Computed values

| Crystal | System | Theory | Remark | Mean Ta polar displacement ⟨ua⟩ [Å] | b component of the average Ta polar displacement [Å] | Average polar displacement of Ta along c [Å] |
|---|---|---|---|---|---|---|
| perovskite KTaO3 | (001) film at +1% biaxial strain, space group Amm2, pseudocubic axes a ≤ b | GGA-PBEsol | not checked against measurements | 0.063 | 0.063 | 0.000 |